Simulation summary

[GGA-PBE] trigonal MoVO2 (P-3m1, trigonal), Mn dopant on a Mo site, with 11.1% manganese: lattice parameter a = 2.730 Å, cell parameter along the c axis = 5.962 Å, doped-site bond distance d_avg, averaged over the 6 nearest neighbours = 2.258 Å
[DFT-LDA] rhombohedral BeGeAs2 (R3m, rhombohedral): lattice parameter a = 3.792 Å, cell parameter along the c axis = 18.48 Å, mass per unit volume = 5.011 g/cc, mean nearest-neighbour distance = 2.276 Å, shortest interatomic distance = 2.229 Å
[GGA-PBEsol] Mg2SnSiN4 (I-4): lattice parameter a = 4.713 Å, cell parameter along the c axis = 8.795 Å, mass per unit volume = 4.275 g/cc, mean nearest-neighbour distance = 1.885 Å, shortest interatomic distance = 1.765 Å
[r²SCAN] orthorhombic ZrSSe (Imma, orthorhombic): lattice parameter a = 7.462 Å, b = 7.654 Å, cell parameter along the c axis = 10.60 Å, mass per unit volume = 4.440 g/cc, mean nearest-neighbour distance = 2.613 Å, shortest interatomic distance = 2.570 Å
[GGA-PBE] orthorhombic Si4GeC3 (Cmm2, orthorhombic), Sb dopant on a Ge site, -3% biaxial strain in the (110) plane (indexed on the ordered cell), 1 in 4: lattice parameter a = 6.442 Å, b = 6.809 Å, cell parameter along the c axis = 4.555 Å, doped-site bond distance d_avg, averaged over the 4 nearest neighbours = 2.345 Å, change in average atomic volume = 0.839 %
[PBE+D3(BJ)] W3MoSe3Te5 (Pm): lattice parameter a = 6.170 Å, b = 3.387 Å, cell parameter along the c axis = 13.30 Å
[r²SCAN] KYS2 (R-3m): lattice parameter a = 4.042 Å, cell parameter along the c axis = 21.95 Å [observed: a = 4.022 Å (α-NaFeO2 type, X-ray diffraction)]
[GGA-PBEsol] trigonal ZnCd2Te3 (P3m1, trigonal): lattice parameter a = 4.473 Å, cell parameter along the c axis = 11.01 Å
[GGA-PBE] monoclinic Mo2WTa2 (Cm, monoclinic): lattice parameter a = 13.17 Å, b = 4.549 Å, cell parameter along the c axis = 2.819 Å, mass per unit volume = 14.64 g/cc, mean nearest-neighbour distance = 2.729 Å, β angle of the conventional unit cell = 97.63 degrees
[GGA-PBEsol] D019 trititanium aluminide, Fe dopant on an Al site, substitution level 1/6: lattice parameter a = 5.660 Å, cell parameter along the c axis = 4.602 Å, doped-site bond distance d_avg, averaged over the 12 nearest neighbours = 2.792 Å, change in average atomic volume = -1.070 %
[PBE+D3(BJ)] NbWS2Se2 (P-6m2), Ta substituting for Nb, 1 in 4: lattice parameter a = 3.275 Å, cell parameter along the c axis = 12.39 Å, doped-site bond distance d_avg, averaged over the 6 nearest neighbours = 2.564 Å, change in average atomic volume = 0.161 %
[r²SCAN] Ge5Si3C2 (Cm), Sb substituting for Ge (site 1 of 5), 10% Sb: lattice parameter a = 19.17 Å, b = 3.718 Å, cell parameter along the c axis = 5.079 Å, doped-site bond distance d_avg, averaged over the 4 nearest neighbours = 2.590 Å, change in average atomic volume = 2.710 %